Calculated properties

We ran r2SCAN ΔSCF on r2SCAN+rVV10 geometries on an N atom (bonded to 2 C and Ti, and to Si of the surface) of intact adsorbed Ti(NMe2)4 on a-Si$_3$N$_4$ surface at coverages of 4.3 nm⁻² for NH$_2$ and 4.3 nm⁻² for NH (coverage 0.86 per nm²) (remark: its lab check passed, but had no case like this; one small patch, and a learned potential made the glass; the surface is metastable, as it has a lower form; partly dissociated, with a bond stretched by over 18%; a bond of the surface opens) and found that its N 1s core-electron binding energy (CEBE) from the adsorbate-free substrate's vacuum level on a scale anchored to one measured line is 403.42 eV, its N 1s relative binding energy (substrate line set to zero) is 2.40 eV, its initial-state contribution to the N 1s core-level shift relative to the substrate peak is 2.31 eV and its relaxation contribution to the N 1s chemical shift with respect to the substrate peak is 0.09 eV.